DFT results

Crystal; Space group; Theory; Density [g/cm³]; Mean distance to the nearest neighbour [Å]; Lattice constant a [Å]; Lattice constant b [Å]; Lattice constant c [Å]; Mean distance from Ga to its 3 nearest neighbours [Å]
Ga3AlO4; P1, triclinic; r2SCAN; 4.109; 1.834; 4.996; 5.003; 5.734; 1.907